First-principles data

Q: What does PBEsol on HSE06 geometries give for aluminum replacing tin adjacent to indium replacing tin in rutile tin dioxide (P4_2/mnm) (charge -1, spin 1/2, about Cs symmetry, nucleus: Sn with 6 O at 2.05 to 2.07 Å, 4.83 Å from the atom with the most spin)?
A: The net spin within the atom's Voronoi cell is -0.001 electrons.

Task: estimate the HSE result for Bi on Si's site next to C on Si's site in diamond cubic Si (Fd-3m) (charge 0, spin 1/2, about C3v symmetry, nucleus: Si with 3 Si at 2.33 to 2.34 Å and 1 Bi at 2.65 Å, 4.42 Å from the atom with the most spin, mean of 3 alike).
Answer: net spin within the atom's Voronoi cell 0.082 electrons, Ns↑ − Ns↓ in the atom's PAW sphere 0.003 electrons, local p-channel spin population (PAW-sphere projection) 0.026 electrons and Nd↑ − Nd↓ in the atom's PAW sphere 0.001 electrons